[DD-PBE0 on HSE06 geometries] gallium arsenide, W replacing Ga (WGa), charge +1, spin 1, about Td symmetry, nucleus: As with 4 Ga at 2.45 to 2.46 Å, 6.18 Å from the atom with the most spin, mean of 12 alike: quadrupole coupling constant e²qQ/h of ⁷⁵As = 12.0 MHz, Voronoi atomic spin population ρ = 0.003 electrons